Q: What does LDA+U, by the generalised Bloch theorem give for orthorhombic GaFe₃O₄F₄ (space group #26)?
A: The gain of a spin spiral over the lowest collinear order, by the generalised Bloch theorem is 10.0 meV per magnetic atom and the period of the spin spiral, by the generalised Bloch theorem is 11 Å.

Q: What does r²SCAN+rVV10 give for the zincblende lithium fluoride (110) surface (space group #216)?
A: The ionization potential is 8.31 eV.
In experiments on LiF (Fm-3m), the ionisation energy is 12 eV (photoemission threshold, Eg + Ea).

Task: estimate the AFQMC on cohesion (with the RPA's size correction) result for monoclinic Se₂S (space group #5).
Answer: cohesive energy by AFQMC 2.70 eV per atom and share of the cohesive energy that comes from correlation 75 %

Task: estimate the r2SCAN meta-GGA result for ScSi3 (space group Pmma).
Answer: density 2.81 g/cm³, energy above competing phases 47 meV/atom, cohesive energy 4.90 eV/atom and states at Fermi level 0.28 per eV per atom

Q: What does r²SCAN+rVV10 give for monoclinic Pt₂Y₂Te₅ (space group #11)?
A: The net moment is 0.00 μB per atom.

Q: What does r²SCAN+rVV10 give for triclinic Zn₃TeSe₂O₄ (space group #1)?
A: The energy of formation is -1.10 eV per atom.

Task: estimate the r²SCAN+rVV10 result for monoclinic Sc₃LaS₆ (space group #14) (non-spin-polarized).
Answer: energy of formation -2.31 eV per atom

Q: What does r²SCAN+U+rVV10 give for orthorhombic BiCoGaO₆ (space group #62)?
A: The volume is 11.7 Å³ per atom.

Task: estimate the r2SCAN meta-GGA result for rhombohedral thallium sesquioxide (Tl₂O₃) (space group #148).
Answer: energy of formation -0.74 eV per atom
Measurements on Tl2O3 (Ia-3) find a formation enthalpy of -390.6 kJ/mol (298 K).

Task: estimate the HSE06 hybrid DFT result for tetragonal Cu₂AgAsS₄ (space group #82).
Answer: calculated least direct gap 0.88 eV

Task: estimate the r2SCAN meta-GGA result for monoclinic Fe₂Ca₃B₄C₄As₂ (space group #5).
Answer: energy of formation -0.50 eV per atom

Q: What does r2SCAN meta-GGA give for trigonal SnPdFe₂ (space group #156) (remark: the magnetic order is undecided)?
A: The net moment is 1.35 μB per atom.

Q: What does r2SCAN meta-GGA give for β-strontium cyanamide?
A: The density is 3.08 g/cm³, the energy above competing phases is -415 meV/atom and the cohesive energy is 5.73 eV/atom.

Task: estimate the r²SCAN+D4 result for triclinic WVS₈ (space group #1).
Answer: shear modulus 14 GPa and Young's modulus 36 GPa

Task: estimate the r2SCAN meta-GGA result for L12 PdNi₃.
Answer: density 9.99 g/cm³, cohesive energy 4.48 eV/atom and states at Fermi level 1.24 per eV per atom

Task: estimate the DFT (PBEsol) result for L12 Fe₃Ge.
Answer: net moment 1.56 μB per atom
In the lab, Fe3Ge (Pm-3m) shows a saturation moment per atom of 1.65 μB (cubic).